One B atom captured by the Au monovacancy in AuAl$_{2}$ [Fm$\bar{3}$m] (B next to 8 Al) was studied in PBEsol on rescaled r²SCAN geometries (remark: not checked against measurements; the lowest interstitial has a host atom off its site, which may take a high barrier to reach), where its binding energy of interstitial B to the vacancy (positive if they attract, without zero-point energy) equals 3.38 eV and its binding energy of interstitial B to the vacancy (positive if they attract, with zero-point energy from r2SCAN) equals 3.38 eV.

One B atom captured by the Ti monovacancy in Ti$_{5}$Si$_{3}$ [P6$_{3}$/mcm] (the lowest of the inequivalent Ti sites, B next to 1 Si and 8 Ti, one Si atom moved from its own site to a site of Ti) was studied in r²SCAN+rVV10 on rescaled r²SCAN geometries (remark: not checked against measurements; a site further from the vacancy may bind it more), where its binding energy of interstitial B to the vacancy (positive if they attract, without zero-point energy) equals -1.04 eV and its binding energy of interstitial B to the vacancy (positive if they attract, with zero-point energy from r2SCAN) equals -1.01 eV.